{"formula": "AgSnO(PO4)", "sg": "C2/c", "case": "(100) surface plane, outermost layer O, subsurface O and AgSnOP, from the bulk band edges", "xc": "r²SCAN", "EA [eV]": 4.33}
{"formula": "Ag2Ga2Se3S", "sg": "C2", "case": "(001) surface plane, outermost layer Ag, subsurface Se, from the bulk band edges", "xc": "r²SCAN", "EA [eV]": 4.49}
{"formula": "Cs3CdCl5", "sg": "I4/mcm", "case": "(110) surface, ending in half a plane of Cs2Cl2 over CsCl2, from the bulk band edges", "xc": "HSE06", "EA [eV]": 1.85}
{"formula": "Cu3TaTe3Se", "sg": "R3m", "case": "(10-11) surface, ending in half a plane of Cu over Te, from the bulk band edges", "xc": "HSE06", "EA [eV]": 3.04}
{"formula": "orthorhombic calcium stannate", "case": "(010) surface plane, outermost layer CaO, subsurface O, from the bulk band edges", "xc": "r²SCAN", "EA [eV]": 1.96}
{"formula": "Ag2InGaSe4", "sg": "I-4", "case": "(110) surface plane, outermost layer Se, subsurface AgIn, from the bulk band edges", "xc": "r2SCAN+rVV10", "EA [eV]": 5.04}
{"formula": "LiBa2Fe2N3", "sg": "C2/c", "case": "(110) surface plane, outermost layer N, subsurface Fe, from the bulk band edges", "xc": "r²SCAN", "EA [eV]": 1.38}
{"formula": "Ca2CuFeO3S", "sg": "P4/nmm", "case": "(100) surface, ending in Ca2CuFeO3S over Ca2CuFeO3S, from the bulk band edges", "xc": "HSE06", "EA [eV]": 1.79}
{"formula": "Bi3GaS6", "sg": "Cmc21", "case": "(010) surface, ending in 2 S over S, from the bulk band edges", "xc": "HSE06", "EA [eV]": 4.68}
{"formula": "Ta2Pt3S8", "sg": "Pbam", "case": "(100) surface plane, outermost layer S, subsurface Pt, S, S, Ta and S, from the bulk band edges", "xc": "r²SCAN", "EA [eV]": 4.69}
{"formula": "Y4GeO8", "sg": "Pnma", "case": "(010) surface plane, outermost layer O, subsurface O, Y and Y2GeO4, from the bulk band edges", "xc": "r²SCAN", "EA [eV]": 1.77}
{"formula": "LaCuZnP2", "sg": "P3m1", "case": "(11-20) surface plane, outermost layer LaCuZnP2, subsurface LaCuZnP2, from the bulk band edges", "xc": "r²SCAN", "EA [eV]": 3.39}
{"formula": "Zn2GeSiAs4", "sg": "I-4", "case": "(001) surface, ending in half a plane of As over ZnSi, from the bulk band edges", "xc": "r²SCAN", "EA [eV]": 4.33}
{"formula": "YBiO4", "sg": "P2/c", "case": "(010) surface plane, outermost layer 2 O, subsurface Y, from the bulk band edges", "xc": "r²SCAN", "EA [eV]": 6.69}
{"formula": "C15H16AgN3O3S", "sg": "P-1", "case": "(110) surface plane, outermost layer 2 H (out of C2H5S), subsurface a half-occupied layer of C, C2H3S (out of C2H5S) and C3H, from the bulk band edges", "xc": "HSE06", "EA [eV]": 1.90}
{"formula": "NiGaCr4Se8", "sg": "F-43m", "case": "(100) surface plane, outermost layer a half-occupied layer of Ni, subsurface Cr2Se4, from the bulk band edges", "xc": "HSE06", "EA [eV]": 4.83}
{"formula": "Ba2NCl", "sg": "R-3m", "case": "(10-14) surface plane, outermost layer Ba, subsurface NCl, from the bulk band edges", "xc": "r2SCAN+rVV10", "EA [eV]": 1.25}
{"formula": "Ca2BeSi2O7", "sg": "P-421m", "case": "(110) surface plane, outermost layer Ca, subsurface 2 O, from the bulk band edges", "xc": "HSE06", "EA [eV]": -0.04}
{"formula": "Ba2TiGe2O8", "sg": "P4bm", "case": "(110) surface, ending in half a plane of O over Ti2O2, from the bulk band edges", "xc": "HSE06", "EA [eV]": 3.02}
{"formula": "YAgZrS4", "sg": "Imma", "case": "(001) surface plane, outermost layer Ag, subsurface 2 S, from the bulk band edges", "xc": "HSE06", "EA [eV]": 4.35}
{"formula": "zavaritskite (BiOF)", "sg": "P4/nmm", "case": "(101) surface, ending in F over O, from the bulk band edges", "xc": "HSE06", "EA [eV]": 3.01}
{"formula": "skutterudite Co2Ge3S3", "sg": "R-3", "case": "(01-12) surface, ending in S over Ge, from the bulk band edges", "xc": "r²SCAN", "EA [eV]": 4.07}
{"formula": "strontium tellurite (SrTeO3)", "sg": "P21/c", "case": "(10-1) surface plane, outermost layer O, subsurface O and O, from the bulk band edges", "xc": "HSE06", "EA [eV]": 2.06}
{"formula": "Bi2Cu2O2TeSe", "sg": "P4mm", "case": "(101) surface plane, outermost layer Te, subsurface O, from the bulk band edges", "xc": "HSE06", "EA [eV]": 4.63}
{"formula": "Ba3In2(PO4)4", "sg": "P21/c", "case": "(100) surface, ending in O (out of PO) over O, P (out of PO) and O, from the bulk band edges", "xc": "r²SCAN", "EA [eV]": 4.21}
{"formula": "BaMg2Si2O7", "sg": "C2/c", "case": "(11-2) surface, ending in Ba over BaO and 4 O, from the bulk band edges", "xc": "r²SCAN", "EA [eV]": 0.88}
{"formula": "Ca2Pt3O8", "sg": "R-3m", "case": "(0001) surface plane, outermost layer Ca, subsurface 3 O, from the bulk band edges", "xc": "HSE06", "EA [eV]": 1.16}
{"formula": "Na3Ca3GaP4", "sg": "P63mc", "case": "(11-20) surface plane, outermost layer Na (out of NaCaP), subsurface CaP (out of NaCaP) and NaCaGaP2, from the bulk band edges", "xc": "HSE06", "EA [eV]": 1.22}
{"formula": "lanthanum iron borate (LaFe3(BO3)4)", "sg": "R32", "case": "(10-11) surface plane, outermost layer O, subsurface O and B, from the bulk band edges", "xc": "HSE06", "EA [eV]": 3.83}
{"formula": "K2Mn3S4", "sg": "P2/c", "case": "(001) surface plane, outermost layer a half-occupied layer of KMn, subsurface S, from the bulk band edges", "xc": "HSE06", "EA [eV]": 1.04}
{"formula": "CuInSnSe4", "sg": "I-4", "case": "(100) surface plane, outermost layer Se, subsurface a half-occupied layer of Se and CuInSn, from the bulk band edges", "xc": "r2SCAN+rVV10", "EA [eV]": 5.23}
{"formula": "SrNiRuO6", "sg": "C2", "case": "(11-1) surface plane, outermost layer 0.5 O (out of 2 O), subsurface 2 O and Ni, from the bulk band edges", "xc": "HSE06", "EA [eV]": 5.55}